{"compound": "clean ruthenium (0001) surface", "system": "reaction [C6H13S]* + Ru(tmm)(CO)3 → [C6H13S]Ru(tmm)(CO)2* + CO (Ru(tmm)(CO)3 = tricarbonyl(trimethylenemethane)ruthenium) at a full inhibitor layer of hexanethiol (bound by HexSH → C6H13S* + ½ H2; 5.7 per nm²), 1.57 nm² of surface per supercell", "method": "r²SCAN+rVV10", "remark": "not checked against measurements; a spectator ligand has slipped on or left its metal", "reaction energy (from the separated reactants to the adsorbed products) [eV]": 0.80, "reaction energy (from the separated reactants to the separated products) [eV]": 2.32}
{"compound": "the reaction chain-C6* → CCCCC* + C* on Mo(321)", "system": "chain-C6: a chain of bare carbon atoms", "method": "r²SCAN+rVV10//rev-vdW-DF2", "remark": "not checked against measurements", "reaction energy (each species adsorbed separately) [eV]": -0.34}